Computed values

crystal, symmetry, case, method, remark, result
amorphous In-Ga-Zn oxide (In:Ga:Zn = 5:1:6), -, "Zn atom (bonded to 3 O and 1 H; to 4 O without the defect; 1.73 Å from the defect) at an O vacancy holding one H (charge -1; as H on metal; the missing O was bonded to 4 Zn; nearest metals Zn at 1.8 Å, Zn at 1.9 Å, Zn at 2.1 Å, Zn at 2.1 Å and Ga at 3.5 Å)", LAK on r²SCAN geometries, "such values missed their lab check; a learned potential made the glass; it may ionize in a larger cell; metals trap two of the electrons, and in HSE06 such forms are almost never as stable as charge +1", quadrupole coupling C_Q of ⁶⁷Zn -18.3 MHz
hexagonal La2O3, P-3m1, "N on O's site next to N on O's site, charge -1, spin 1/2, on the O site with 6 La at a mean 2.73 Å and the O site with 4 La at a mean 2.39 Å, about Cs symmetry, nucleus: La with 6 O at 2.37 to 2.80 Å and 1 N at 2.74 Å, 2.74 Å from the atom with the most spin", DD-PBE0 on HSE06 geometries, this charge is never the stable one; the isotropic part lacks core polarization, isotropic ¹³⁹La hyperfine coupling a -20.1 MHz; axial ¹³⁹La hyperfine coupling b (A∥ = a + 2b) -1.89 MHz
MgO, Fm-3m, "Ti on Mg's site next to interstitial H, charge 0, spin 1/2, about Cs symmetry, nucleus: O with 6 Mg at 2.03 to 2.19 Å and 1 H at 2.04 Å, 3.65 Å from the atom with the most spin", PBEsol on HSE06 geometries, -, isotropic ¹⁷O hyperfine coupling a 4.74 MHz; axial ¹⁷O hyperfine coupling b (A∥ = a + 2b) 0.71 MHz; quadrupole coupling eQVzz/h of ¹⁷O 0.76 MHz; net spin on the atom (in its Voronoi cell) -0.006 electrons
zinc blende ZnS, F-43m, "Zn vacancy (V_Zn), spin magnetic moments of 0 and 1 μB in charge states 0 and -1, respectively", r2SCAN, the spin is unsure; one charge is never the lowest (negative U); one vibration describes it poorly; less sure for a partly filled level; from an extrapolated curve; such values missed their lab check, "Huang Rhys factor (charge 0, from the geometry of charge -1) 35"
zinc blende GaAs, F-43m, "Ga on the As site (Ga_As), spin magnetic moments of 0 and 1 μB in charge states 0 and -1, respectively", r2SCAN, the spin is unsure; such energies were too low in their lab check, vertical emission energy if radiative (electron capture at charge 0) 0.60 eV; vertical photoionization energy (electron release from charge -1) 0.79 eV; vertical emission energy if radiative (hole capture at charge -1) 0.17 eV; vertical photoionization energy (hole release from charge 0) 0.36 eV
In monomer at a close-packed step on Al(100), -, -, transition-state theory on PBEsol with r²SCAN+rVV10's prefactor, "the same calculation in r2SCAN+rVV10 missed its lab check on barriers; only a scale, as the barrier is under 3 kT", rate per path of hopping along the step's foot (400 °C) 1.4e+11 s⁻¹
adsorbed Pd cluster of size n = 6 on Ti(0001), -, "lowest-energy 2D structure, lying flat", PBEsol, the program warned about an electronic state; the slab's magnetism may be an artefact, shortest Pd-Pd distance within the cluster 2.75 Å; shortest distance to a surface Ti atom 2.46 Å; net Hirshfeld spin moment on the cluster 0.0 μB; adhesion energy against the free cluster frozen in this shape (positive if bound) 25.85 eV
reaction HMe-amd* → Me-amd* + H* on Co(0001), -, "HMe-amd: N,N'-dimethylacetamidine, Me-amd: N,N'-dimethylacetamidinate", rev-vdW-DF2, this method missed its lab check, activation barrier from the adsorbed reactant 0.53 eV; energy of the transition state relative to the gas-phase reactant -1.00 eV
"amorphous mixed oxide of indium, gallium and zinc in the atomic proportions 2:1:1", -, O vacancy (charge +2), r2SCAN, "not checked against measurements; a learned potential made the glass; without the cell's charged background, about 0.2 eV higher per unit of positive charge; with the core hole its sign may differ; some sites aren't minima in HSE06; some sites include a lasting rearrangement of the glass", "initial-state O 1s binding-energy shift (averaged over the O within 4 Å of the defect, relative to the same atoms without it, mean over 34 sites) 0.17 eV; initial-state O 1s binding-energy shift (averaged over the O within 4 Å of the defect, relative to the same atoms without it, lowest of 34 sites) -0.26 eV; initial-state O 1s binding-energy shift (averaged over the O within 4 Å of the defect, relative to the same atoms without it, highest of 34 sites) 0.47 eV"
corundum (Al₂O₃), -, "H–C complex (Hᵢ–C_O), spin magnetic moments of 1 and 0 μB in charge states 0 and -1, respectively", r2SCAN, such values missed their lab check, emission width at 0 K (electron capture at charge 0) 0.79 eV; emission width at 0 K (hole capture at charge -1) 0.70 eV
Si₃N₄ on polar Al₀.₂₅Ga₀.₇₅N surfaces, -, Si atom (bonded to 4 N at 1.64 to 1.81 Å; 1.6 Å from the defect's centre; 4.3 Å into the amorphous Si3N4 from the interface at the N face (000-1) of Al0.25Ga0.75N) at an N dangling bond (backed by two Si) (charge -1; 3.5 Å into the amorphous Si3N4 from the interface at the N face (000-1) of Al0.25Ga0.75N) in a stack, HSE06 ΔSCF, atoms' shifts narrowly missed their lab check; one small model of the interface; the frozen core made Si's shifts 12% too large in test molecules, core-level Si 2p binding-energy shift (relative to the same atom without the defect) -1.29 eV
amorphous InGaZnO₄ surface with 6.9 OH groups per nm², -, "band of the C-C stretch of CH3 bonded to C (mixed with the rock of CH3 bonded to C; the higher in wavenumber of 2 such; one mode per cell) at the reacting site before the step O-AlMe(OiPr)* + H2O → O-Al(OH)(OiPr)* + CH4 (earlier: AlMe2(OiPr) monomer binds at O-H and loses Me as CH4), cell area 1.2 nm²", PBEsol, "one small patch, and a learned potential made the glass", mean length of the stretching bonds 1.515 Å
"OH/H-terminated Si(100)-(2×1) (one of each per dimer, all OH on the same side of the dimer row)", -, "N atom (in a molecule with no bond to the surface; bonded to 3 H; accepting an H bond from O, donating an H bond to O) of intact adsorbed NH3, at a coverage of 0.85/nm²", r²SCAN+rVV10, "the surface is metastable, as it has a lower form", shortest bond length N-H 1.01 Å; longest bond length N-H 1.02 Å; hydrogen-bond length from H to its acceptor (accepted from O) 1.65 Å; hydrogen-bond length from H to its acceptor (donated to O) 2.02 Å; height above the adsorbate-free surface's top heavy atom 0.8 Å
baddeleyite-type HfO₂, -, "Cu–Lu complex (Cuᵢ–Lu_Hf), charge -1, spin 1/2, about C1 symmetry, nucleus: Cu with 4 O at 1.96 to 2.34 Å, 3 Hf at 2.59 to 2.74 Å and 1 Lu at 2.64 Å, part of the defect and with the most spin", PBEsol on HSE06 geometries, transition-metal guests' couplings missed their lab check; this charge is never the stable one, isotropic ⁶³Cu hyperfine coupling a 1873 MHz; axial ⁶³Cu hyperfine coupling b (A∥ = a + 2b) 37.4 MHz
reaction in water of the HF₂⁻ anion with the silicon nitride model compound Si(OH)₃-NHSiH₃ to break the Si–N bond, -, "without additional explicit water molecules, etchant 1 mol L⁻¹, associative route", PBE0-D3(BJ)/SMD//B3LYP-D4, "this method missed its lab check; with so few waters the separated reactants lie too high, so the etchant seems too reactive", Gibbs energy of the product complex relative to the separated reactants (25 °C) -35.7 kJ/mol
HCOOH* dissociation to COOH* + H* on CH₃/Ru(0001) with 5.9 CH₃ species/nm², -, surface cell area 1.02 nm², harmonic transition-state theory on rev-vdW-DF2, this method missed its lab check on clean surfaces' barriers, "log10 of the forward rate constant in s⁻¹ (200 °C) 8.9; log10 of the forward rate constant in s⁻¹ (300 °C) 9.5; log10 of the forward rate constant in s⁻¹ (400 °C) 9.9; log10 of the backward rate constant in s⁻¹ (300 °C, per site at unit coverages) 2.0"